Cd₂Zn₃S₂Se₃ (Imm2) (-2.25% uniaxial strain along [010], other dimensions held) was studied in GGA-PBEsol (remark: without LO-TO splitting), where its highest-frequency Γ mode without LO–TO splitting equals 307 cm-1.